| Compound | Symmetry | Method | Result | lab value |
|---|---|---|---|---|
| caesium nickel bromide | P63/mmc | r2SCAN+rVV10 | ρ_calc 4.82 g/cm3; signed distance to the hull of all other phases (positive above) -44 meV atom⁻¹; cohesive energy (E_coh) 3.31 eV per atom | - |
| BaMn2N2 (barium manganese nitride) | I4/mmm | r2SCAN | ρ_calc 6.28 g/cm3; cohesive energy (E_coh) 4.28 eV per atom | - |
| Y2Te2S | R-3m | r2SCAN+rVV10 | ρ_calc 5.08 g/cm3; signed distance to the hull of all other phases (positive above) 143 meV atom⁻¹; cohesive energy (E_coh) 5.14 eV per atom | - |
| RbZnP (rubidium zinc phosphide) | P63/mmc | r2SCAN+rVV10 | ρ_calc 3.92 g/cm3; signed distance to the hull of all other phases (positive above) -88 meV atom⁻¹; cohesive energy (E_coh) 2.57 eV per atom | - |
| CuNiF5 | C2/c | r2SCAN+U | ρ_calc 4.27 g/cm3; signed distance to the hull of all other phases (positive above) 94 meV atom⁻¹ | - |
| Hg3Ga4Se9 | C2 | r2SCAN+rVV10 | ρ_calc 6.46 g/cm3; signed distance to the hull of all other phases (positive above) 12 meV atom⁻¹; cohesive energy (E_coh) 2.96 eV per atom | - |
| Zn2SiS4 | Pc | PBE | ρ_calc 3.27 g/cm3; cohesive energy (E_coh) 3.44 eV per atom | - |
| ZnInSnN3 (zinc indium tin nitride) | Cm | r2SCAN | ρ_calc 6.65 g/cm3; signed distance to the hull of all other phases (positive above) 28 meV atom⁻¹; cohesive energy (E_coh) 3.65 eV per atom | - |
| Li-Mg-Sn compound LiMg2Sn | F-43m | r2SCAN | ρ_calc 3.44 g/cm3; cohesive energy (E_coh) 2.25 eV per atom; electronic density of states at the Fermi level N(EF) 0.29 per eV per atom | - |
| RbLa2CuS4 (rubidium lanthanum copper sulfide) | Cmcm | r2SCAN | ρ_calc 4.34 g/cm3; signed distance to the hull of all other phases (positive above) -16 meV atom⁻¹; cohesive energy (E_coh) 4.99 eV per atom | - |
| SrCl2·2H2O | C2/c | r2SCAN+rVV10 | ρ_calc 2.75 g/cm3; signed distance to the hull of all other phases (positive above) -10 meV atom⁻¹; cohesive energy (E_coh) 3.90 eV per atom | density 2.6715 g/cm³ (298 K) |
| Bi2HBO5 | Cm | r2SCAN | ρ_calc 7.27 g/cm3; signed distance to the hull of all other phases (positive above) 58 meV atom⁻¹; cohesive energy (E_coh) 4.62 eV per atom | - |
| AgPdMoCl6 (silver palladium molybdenum chloride) | P21212 | r2SCAN+U+rVV10 | ρ_calc 4.32 g/cm3; signed distance to the hull of all other phases (positive above) 59 meV atom⁻¹ | - |
| GaOCl | Pnnm | rev-vdW-DF2 | ρ_calc 3.57 g/cm3; signed distance to the hull of all other phases (positive above) 55 meV atom⁻¹ | - |
| UB | Cmcm | PBE | ρ_calc 15.10 g/cm3; signed distance to the hull of all other phases (positive above) 213 meV atom⁻¹; cohesive energy (E_coh) 6.49 eV per atom; electronic density of states at the Fermi level N(EF) 1.84 per eV per atom | - |
| Ca3PN | Pm-3m | r2SCAN | ρ_calc 2.64 g/cm3; signed distance to the hull of all other phases (positive above) 28 meV atom⁻¹; cohesive energy (E_coh) 4.10 eV per atom | - |